crystal & space group & system & functional & magnetic moment per atom [μ_B/atom] \\
\hline
Cd$_{2}$NiO$_{3}$ & No. 164 & tetrahedral spin order & LDA & 0.00 \\
URhIn & No. 189 & - & PBEsol & 0.62 \\